DFT results

When isolated Cs atom on substrate-free 1H-MoTe2 single layer with a through-thickness Te divacancy, one Te atom missing from each face at the same lateral site (transition-state structure for through-plane migration across the sheet) is calculated with r2SCAN+rVV10, the sheet deformation energy is 2.30 eV. We ran r2SCAN+rVV10 on one Na atom on free-standing pristine monolayer WSe2 in the 1H phase, under 6% biaxial tension (transition-state structure for through-plane migration across the sheet) and found that its sheet deformation energy is 3.38 eV. We ran r2SCAN+rVV10 on single Cd atom on S-deficient freestanding monolayer 1T-HfS2, with a closest pair of S atoms removed from the top and bottom surfaces (transition-state structure for through-plane migration across the sheet) and found that its sheet deformation energy is 0.83 eV.